Simulation summary

DFT (r2SCAN) gives Sr2Pd4CuSn3 (space group P-4m2) a density of states within about 0.4 eV of the Fermi energy of 0.491 states/eV per atom.
MACE-MPA-0 (machine-learned potential) predicts that GaIn3Ba2O8 (space group R-3m, rhombohedral) (remark: doubtful: the cell and its end members may not have kept one structure) has a formation energy referenced to the Fd-3m phases of BaIn2O4 and BaGa2O4 of 4.775 meV/atom.
DFT (r2SCAN) predicts that a neutral N interstitial in KBaTa2O6 (space group Fm-3m) (30-atom cell) has a density of states within about 0.4 eV of the Fermi energy of 0.153 states/eV per atom.
r2SCAN+D3(BJ)-ATM gives Pd5Sc4Ca (space group P4/mmm, tetragonal) a density of states within about 0.2 eV of the Fermi energy of 0.533 states/eV per atom.
DFT (PBEsol) predicts that an arsenic atom occupying a silicon lattice site (As_{Si}) in tau4-Al3FeSi2 (space group Pbcn, orthorhombic) (1 in 8) has a substitutional energy of 0.08 eV.
DFT (PBEsol) gives an Al3CuCo2(110) slab (space group P4/mmm, tetragonal) (8.0 Å film) a workfunction of 4.84 eV.
DFT (r2SCAN) predicts that a nickel atom occupying a ruthenium lattice site (Ni_{Ru}) (next to 3 La and 6 Mg) in RuLaMg (space group P31m, trigonal) (1 in 9) has a density of states within about 0.4 eV of the Fermi energy of 0.533 states/eV per atom.
PET-OMat-S (machine-learned potential) gives lacunar spinel V4GeSe8 (space group F-43m) a ΔEf of -0.65 eV/atom.
DFT (PBEsol) predicts that a vanadium atom occupying a niobium lattice site (7-fold site) in Nb5Se4 (space group I4/m, tetragonal) (1 in 15) has a density of states within about 0.4 eV of the Fermi energy of 0.580 states/eV per atom.
DFT (LDA) predicts that a SnNiCoZr(110) slab (space group F-43m, cubic) (6.6 Å film) has a density of states within about 0.2 eV of the Fermi energy of 0.803 states/eV per atom.
PET-OMat-S (machine-learned potential) predicts that Hf3SSe3Te2 (space group Cm, monoclinic) (remark: doubtful: it includes the strain energy of another functional's geometry) has a ΔEf of -1.20 eV/atom.
MACE-MPA-0 (machine-learned potential) gives a neutral germanium-on-phosphorus antisite defect (Ge_{P}) in IrGeP (space group Pmn21, orthorhombic) (24-atom cell, from the pure elements) a formation energy E_f of 0.72 eV.
DFT (r2SCAN) predicts that a Zr2O(010) slab (space group Pnnm, orthorhombic) (8.5 Å film) has a workfunction of 3.80 eV.
DFT (r2SCAN) predicts that a Ni2Fe(10-10) slab (space group P-62m, hexagonal) (5.9 Å film) has a net magnetic moment μ of 1.48 μB/atom.
hybrid DFT (HSE06) predicts that a bismuth atom occupying a germanium lattice site (Bi_{Ge}) (site 3 of 3) in Sn2Ge3Te5 (space group R3m, rhombohedral) (8.33% Bi) has a theoretical largest spacing between adjacent energy levels near the Fermi level of 0.518 eV and a theoretical highest occupied to lowest unoccupied eigenvalue gap of 0.000 eV.
r2SCAN+D3(BJ) predicts that a silicon atom occupying a carbon lattice site (Si_{C}) in GaMo2C (space group R3m, rhombohedral) (1 in 7) has a density of states within about 0.4 eV of the Fermi energy of 0.508 states/eV per atom.
r2SCAN+SOC gives a phosphorus atom occupying a sulfur lattice site (P_{S}) (site 5 of 6) in Zn7S6Te (space group P1, triclinic) (1 in 12) (remark: doubtful) a substitutional energy of 2.15 eV.
hybrid DFT (HSE06) gives SnInAu2 (space group R3m, rhombohedral) a theoretical energy gap of 0.00 eV.
DFT (PBEsol) gives TlDySe2 (space group R-3m, rhombohedral) a cell parameter a of 4.113 Å, a c lattice constant of 22.66 Å, a mass density of 7.875 g/cm3, a mean distance to the closest neighbouring atom of 2.947 Å and a smallest interatomic separation of 2.849 Å. When it is measured, a = 4.19 Å (α-NaFeO2 type) and the density is 7.44 g/cm³ (α-NaFeO2 type, X-ray).
optB88-vdW predicts that CoIrCaSi2 (space group I-4m2, tetragonal) has a density of states within about 0.2 eV of the Fermi energy of 0.339 states/eV per atom.
vdW-DF3-opt2 gives a bismuth atom occupying an antimony lattice site (Bi_{Sb}) in La4SbSe3 (space group I4/mmm, tetragonal) (1 in 5) a density of states within about 0.4 eV of the Fermi energy of 0.541 states/eV per atom.
BEEF-vdW gives the (100) surface of Fe2Pd3Ni (space group C2/m) (7.9 Å film) a workfunction of 4.48 eV.
DFT (PBEsol) predicts that a CrV8(101) slab (space group I4/mmm, tetragonal) (8.4 Å film) has a surface energy of 2.97 J/m^2.
r2SCAN+SOC gives the (100) surface of PtAg2 (space group P2/m) (20.8 Å film) (remark: doubtful: it includes the strain energy of another functional's geometry) a surface energy of 1.09 J/m^2.